Calculated properties

## Ga2Ge2O7 [P2/m, #10]
DFT-HSE06 results
HSE06 conduction-band effective mass in the heavy-mass direction: 0.34 m_0
smallest HSE06 direct gap between the first and second conduction bands near the band edge: 1.12 eV
assured electron density-of-states effective mass (HSE06): 0.29 m_0
smallest HSE06 direct gap between the first and second conduction bands near the band edge (up to 5 eV): 1.12 eV